DFT results

formula & space group & system & theory & result \\
\hline
Mg2HgZnSe4 & I-42m & Hg vacancy & r²SCAN+rVV10 with HSE06 band edges & zero phonon line (electron capture at charge -1) 0.82 eV; relaxation energy (electron capture at charge -1) 0.47 eV; mean phonon energy (electron capture at charge -1) 25 meV; lower bound on the Huang Rhys factor (electron capture at charge -1) 19.1; classical barrier to nonradiative capture (electron capture at charge -1) 0.06 eV \\
monoclinic GaLaSrS4(011) & No. 11 & S-terminated, with Sr beneath, from the bulk band edges & r²SCAN+rVV10 & ionization energy 5.04 eV \\